First-principles data

compound, space group, case, theory, remark, average electron effective mass [mₑ]
CaZnO₂, Pmmn, -, vdW-DF2, -, 0.33
ScIn3S6, R-3, -, TM, -, 0.18
B₇N₃Sb₂As₂, P1, -, r²SCAN, doubtful, 0.39
La2ScGaO6, C2/m, on the lattice of La2ScAlO6, HSE06, -, 0.76